Simulation summary

With DFT (r2SCAN), we obtain for Cd3FeSe4 (P-4m2) an E_form of -0.6 eV atom⁻¹.
With DFT (r2SCAN), we obtain for TaCu2LaBa2O8 (P4/mmm, #123) a magnetic moment per atom of 0.0 Bohr magnetons per atom.
Calculations on PdTl2KCl5 (P4/mmm, #123) (transition: Néel) with PBE force theorem, mean field yield a mean-field T_N from force-theorem exchange parameters of 152 K.
With DFT (r2SCAN), we obtain for MoK2O3F (I4mm, #107) a largest atom-resolved magnetic moment of 0.33 μB, a magnetization of 0.00 T, an abs(P(E_F)) of 0.0 % and a lowest energy among non-FM spin configurations, referenced to FM of -15 meV per magnetic atom.